Simulation summary

formula & symmetry & system & theory & result \\
\hline
RbTaTeO$_6$ & Imma & - & r2SCAN, harmonic & lowest optical phonon at Γ (negative if imaginary) by r2SCAN 36 cm⁻¹; highest phonon at Γ without the LO shift by r2SCAN 932 cm⁻¹; lowest phonon among the waves that double the cell (negative if imaginary) by r2SCAN 30 cm⁻¹; most imaginary phonon (negative, or 0 if there is none) by r2SCAN 0 cm⁻¹; top of the phonon spectrum by r2SCAN 942 cm⁻¹; mean phonon frequency by r2SCAN 358 cm⁻¹ \\
SrAlTaO$_5$ & C2/c & - & r²SCAN & shear modulus 64 GPa; Young's modulus 164 GPa \\
Pd$_5$Pb & P-3m1 & - & r²SCAN & volume 16 Å³/atom \\
CdSb2O6 & P-31m & - & r²SCAN & energy of formation -1.5 eV/atom \\
CuGaSiTe4 & I222 & - & HSE & energy of formation -0.2 eV/atom \\
KTlYInSe$_4$ & P2/m & - & r²SCAN & theoretical least direct gap 1.10 eV \\
Ba$_5$BeB$_2$N$_6$ & P4/mmm & - & r2SCAN+rVV10 & volume 20 Å³/atom \\
SiOS & C2 & - & r²SCAN & bulk modulus 13 GPa \\
Li3Zn2Be2Al3S10 & I-42d & - & G0W0 with spin-orbit coupling & theoretical band gap 5.1 eV \\
C54 TiGe$_2$ & - & (011) surface, slab: large & BEEF-vdW, on RPBE's structures & adsorption energy of H by BEEF-vdW 0.03 eV; adsorption energy of N by BEEF-vdW -0.67 eV; adsorption energy of H less that of N by BEEF-vdW 0.70 eV \\
RbPtGa$_6$ & P4/mmm & - & r²SCAN & shear modulus 27 GPa; Young's modulus 71 GPa \\
RuAl$_2$ & I4/mmm & (110) surface & r²SCAN & surface energy 1.9 J/m2 \\